First-principles data

crystal  symmetry  theory  result  measured
AgCuAl2  P4/mmm  GGA-PBEsol  density of states within about 0.2 eV of the Fermi level 0.372 states/eV per atom; mean Fermi velocity 8.801 10⁵ m/s; Drude plasma energy (mean over directions) 8.362 eV; Drude plasma energy (in the basal plane) 8.210 eV; Drude plasma energy (along c) 8.658 eV; resistivity times mean free path, ρλ (mean over directions) 7.457 10⁻¹⁶ Ω m²  -
NaCl-type InP  -  GGA-PBE  density of states within about 0.2 eV of the Fermi level 0.551 states/eV per atom; shear modulus (Hill average) 37.08 GPa; Young's modulus (Hill average) 95.43 GPa; elastic constant C11 148.2 GPa; elastic constant C12 37.76 GPa; elastic constant C44 28.25 GPa  InP (F-43m): shear modulus 34 GPa, Young's modulus 89 GPa